Computed values

Formula & Symmetry & Case & Functional & Remark & Result \\
\hline
AlCl₃* → AlCl₂* + Cl* on I-precovered, Al-terminated Al₃Ta(110) (5.7 I/nm²) & - & periodic surface cell of 1.4 square nanometres & r2SCAN+rVV10//rev-vdW-DF2 & the same calculation in rev-vdW-DF2 missed its lab check on clean surfaces' barriers; it binds differently on the clean surface & transition-state destabilization relative to the clean surface, both energies referenced to the gas (positive = less stable) 1.22 eV \\
sapphire (Al$_2$O$_3$) & - & manganese on the aluminum site (Mn$_{\mathrm{Al}}$), total magnetization (μB): 4 for q = 0, 5 for q = -1 & HSE06 + one-dimensional multiphonon theory & the carrier changes its orbital on the way; from an extrapolated curve; other routes probably dominate; such values missed their lab check badly, and real capture can be far faster & direct multiphonon hole capture cross-section at 300 K, charge state -1 5.9e-22 cm²; direct multiphonon hole capture cross-section at 150 K, charge state -1 2.5e-22 cm²; direct multiphonon hole capture cross-section at 450 K, charge state -1 2.9e-21 cm²; C$_p$ (300 K, direct multiphonon capture, defect charge q = -1 before capture) 4.7e-15 cm³/s; E$_a$(σ$_p$) near 300 K, q = -1 before capture 0.08 eV \\
4H-SiC & P6$_3$mc & phosphorus on the carbon site complexed with vanadium on the silicon site, 4H polytype, charge +1, spin 1/2, on the quasi-cubic site of C and the quasi-cubic site of Si, about Cs symmetry, nucleus: C with 4 Si at 1.86 to 1.89 Å, 4.03 Å from the atom with the most spin, mean of 2 alike & DD-PBE0 on HSE06 geometries & - & isotropic ¹³C hyperfine coupling constant 7.83 MHz; ¹³C anisotropic hyperfine parameter b (A∥ = a + 2b) 0.99 MHz; Voronoi atomic spin population ρ 0.008 electrons \\
diamond-cubic Ge & Fd-3m & Ga on Ge's site next to interstitial Li, at the measured lattice, charge 0, C3v symmetry, local vibrational mode: the 2nd highest of 2, 2-fold degenerate & RPBE & - & vibrational wavenumber in the harmonic approximation using a cell with 64 sites and a single k point 356 cm^-1 \\
Ti diffusion along the Σ9 (221)[1-10] symmetric tilt grain boundary in fcc Al & - & - & RPBE & the same calculation in r2SCAN missed its lab check & excess energy of Ti on a substitutional site over the most favorable Ti configuration there 0.00 eV; relative stability of the Ti_Al–V_Al pair (energy above the most stable Ti state there) 0.24 eV; excess energy of interstitial or interstitialcy Ti over the most favorable Ti state there 0.54 eV \\
a-In–Ga–Zn–O with cation ratio In:Ga:Zn = 2:1:3 & - & In atom (bonded to 5 O; to 6 O without the defect; 2.28 Å from the defect) at an O vacancy with one H 2.6 Å away (charge -1; as H on metal; the missing O was bonded to 3 In and 1 Zn; the metals nearest to the vacant site are In at 1.8 Å, Zn at 2.3 Å, In at 2.3 Å, In at 2.6 Å and Zn at 2.8 Å) & HSE06 on r2SCAN geometries & such values missed their lab check, which had only other elements; a learned potential made the glass; it may ionize in a larger cell; metals trap two of the electrons, and in HSE06 such forms are almost never as stable as charge +1; the sign means little, as η is near 1 & ¹¹⁵In quadrupolar coupling constant C_Q 128 MHz \\
orthorhombic (Pca2_1) Hf$_{0.5}$Zr$_{0.5}$O$_2$(001) ferroelectric capacitor with Ti-terminated TiN(111) electrodes at zero bias & - & 8 cation planes thick, ordered alloy, rock-salt TiN strained to fit the film, abrupt single-domain model, polarization counted from cubic fluorite, with Y in place of all the outermost cations and 1/2 O removed for each outermost cation at its top interface, at the top electrode & LDA on r2SCAN+rVV10 geometries & the same calculation in r2SCAN+rVV10 missed its lab check; includes any change in the interface's bonding & n-type SBH difference between polarization states (away from minus toward the electrode) 1.17 eV \\
β-Ga2O3 & C2/m & N on O's site next to a vacancy of O, on the O site with 3 Ga neighbours at a mean 1.91 Å and the O site with 4 Ga neighbours at a mean 2.01 Å, net spin 1 μB at charge 0 and 0 μB at charge -1, in a metastable form at charge -1 & HISS + one-dimensional multiphonon theory with HSE06 coupling & one charge is never the lowest (negative U); near or past the s-wave limit, so it only shows fast capture; such values missed their lab check badly, and real capture can be far faster & direct multiphonon electron capture cross-section at 300 K, charge state 0 3e-13 cm² \\
monoclinic ZrO2 & P21/c & Al on Zr's site next to Ta on Zr's site, in its lowest form at each charge & HSE & its two charges lie on unlike sites or axes; not checked against measurements & (0/-1) defect level above the top of the valence band 4.84 eV; d(E$_T$ − E$_V$)/dp, 0/-1 level 11 meV/GPa; pressure coefficient of the (0/-1) transition level relative to the conduction band, as depth below the CBM -14 meV/GPa \\
oxygen vacancy (V_O) close to the interface between amorphous Y$_2$O$_3$ and amorphous SiO$_2$ & - & interface 1, depth 4.3 Å into a-Y$_2$O$_3$, 3 yttrium neighbors & HSE & one site in one model; the glass itself may hold the carrier; this method missed its lab check & ε(+1/0) − E$_{VBM}$, a-Y$_2$O$_3$ 4.27 eV; energy from the +1/0 transition level up to the amorphous Y$_2$O$_3$ CBM 0.88 eV; ε(+1/0) − E$_{VBM}$, a-SiO$_2$ 5.85 eV; energy from the +1/0 transition level up to the amorphous SiO$_2$ CBM 1.62 eV \\
(101) surface of α-cristobalite SiO$_2$ with a single-silanol density of 4.9 nm⁻² & - & surface O atom (bonded to Si, and to Ge of the adsorbate; 0.3 Å below the adsorbate-free surface's top heavy atom) beside the adsorbed product of the step O-GeCl3* + Sb(SiMe3)3 → O-GeCl2(Sb(SiMe3)2)* + SiMe3Cl (earlier: GeCl4 binds at O-H and loses Cl as HCl), adsorbate coverage of 0.61 per nm² & r2SCAN ΔSCF on r2SCAN+rVV10 geometries & its lab check passed, but had no case like this; the product may have lower forms & O 1s XPS shift due to initial-state effects, measured from the substrate's own peak 0.17 eV \\
reaction of SiI$_3$CH$_3$ with HI to form SiI$_4$ and CH$_4$ in the gas phase & - & - & ωB97X-D3(BJ) & - & newly formed Si–I bond distance in product 1 2.40 angstrom; Si–I Mayer bond order in the first product (new bond) 1.23; Si Hirshfeld charge (first product) 0.15 e; r_H–C (new bond in product 2) 1.10 angstrom; Mayer bond order of the new H-C bond in the second product 1.00 \\